{"compound": "nickel silicide (NiSi2)", "space_group": "Fm-3m, No. 225", "system": "random substitution of silicon by boron, defect-to-lattice-site ratio 2.9:100, corresponding to 4% of the silicon positions", "method": "GGA-PBEsol", "shortest distance from B to the nearest B [Å]": 2.72, "shortest distance from B to the nearest Ni [Å]": 2.17, "shortest distance from B to the nearest Si [Å]": 2.50, "shortest distance from Ni to the nearest Ni [Å]": 3.27, "shortest distance from Ni to the nearest Si [Å]": 2.22, "shortest distance from Si to the nearest Si [Å]": 2.59}
{"compound": "molybdenum phosphide (MoP)", "space_group": "P-6m2, No. 187", "system": "freestanding 0.84-nm-thick (10-10)-oriented thin film, asymmetric slab of 6 atomic layers, ordered H adlayer of 9.7 atoms/nm² on the P-terminated top surface, T = 300 K, transport along [1-210]", "method": "PBEsol + non-self-consistent spin-orbit coupling on rescaled r2SCAN geometries", "remark": "not checked against measurements", "ballistic conductance per width [G₀/nm]": 6.82, "ballistic conductance per cross-sectional area [×10¹⁵ S/m²]": 0.633, "ratio to the bulk's ballistic conductance per area": 1.01, "ratio to the bulk's conductivity (at the same constant relaxation time)": 0.589, "ratio to the clean film's ballistic conductance (along the same crystal direction)": 0.865}
{"compound": "gaseous AlBr3(AsH3)", "method": "PBE0-D3(BJ)", "dipole moment [D]": 5.03, "HOMO energy [eV]": -8.03, "calculated HOMO-LUMO gap [eV]": 6.83, "zero-point energy [kJ/mol]": 74.0, "standard entropy at 298 K [J/(mol K)]": 426, "harmonic wavenumber of the strongest infrared band [cm-1]": 471}
{"compound": "non-crystalline HfO2 with 6.7 surface OH groups per square nanometer", "system": "reaction [CH3S]* + HfCp(NMe2)3 → NMe2* + [CH3S]Hf(C5H5)(NMe2)2 (HfCp(NMe2)3 = (cyclopentadienyl)tris(dimethylamido)hafnium) at a full inhibitor layer of methanethiol (bound by MeSH + OH* → CH3S* + H2O; 3.3 per nm²), less one molecule per cell,, 1.19 nm² surface unit cell, gas-phase pressure of 10 Pa", "method": "transition-state theory on optB88-vdW//r2SCAN+rVV10", "remark": "not checked against measurements; one patch of a glass that a learned potential made; with estimated vibrations", "log10 of the net rate per site in s⁻¹, ignoring competing reactions (150 °C)": -4.8, "log10 of the net rate per site in s⁻¹, ignoring competing reactions (250 °C)": -4.0, "log10 of the net rate per site in s⁻¹, ignoring competing reactions (350 °C)": -4.2}